First-principles data

Crystal  Case  Functional  Remark  Result
amorphous InGaZnO4  Ga atom (bonded to 4 O; 2.97 Å from the defect) at an O vacancy (charge +2; the missing O was bonded to 2 In and 1 Ga; nearest metals Ga at 2.4 Å, In at 2.5 Å, In at 2.5 Å, Ga at 3.0 Å and Zn at 3.1 Å)  HSE06 on r²SCAN geometries  such values missed their lab check; a learned potential made the glass  C_Q(⁷¹Ga) 24.1 MHz
amorphous In-Ga-Zn-O (In:Ga:Zn = 1:3:2)  Ga atom (bonded to 4 O; 2.72 Å from the defect) at interstitial H (charge -1; as H on metal; nearest metals In at 1.8 Å, Ga at 2.7 Å, Ga at 2.7 Å, Zn at 2.8 Å and Zn at 2.9 Å)  HSE06 on r²SCAN geometries  such values missed their lab check; a learned potential made the glass; usually not the lowest form at this charge  C_Q(⁷¹Ga) -19.4 MHz
amorphous-phase Ga2O3  Ga atom (bonded to 5 O; 3.85 Å from the defect) at an O vacancy holding one H (charge +1; as H on metal; the missing O was bonded to 3 Ga; nearest metals Ga at 1.7 Å, Ga at 1.9 Å, Ga at 2.1 Å, Ga at 3.3 Å and Ga at 3.4 Å)  DFT-r2SCAN  such values missed their lab check; a learned potential made the glass  C_Q(⁷¹Ga) -25.8 MHz; electric field gradient asymmetry parameter 0.64
amorphous In-Ga-Zn-O (In:Ga:Zn = 1:2:1)  Ga atom (bonded to 4 O; 4.00 Å from the defect) at an O vacancy holding two H (charge +2; as one H on metal and a hydroxyl; the missing O was bonded to 1 Ga and 3 Zn; nearest metals Zn at 1.8 Å, Zn at 1.9 Å, Zn at 2.1 Å, Ga at 2.4 Å and In at 3.4 Å)  DFT-r2SCAN  such values missed their lab check; a learned potential made the glass  C_Q(⁷¹Ga) 10.8 MHz; electric field gradient asymmetry parameter 0.63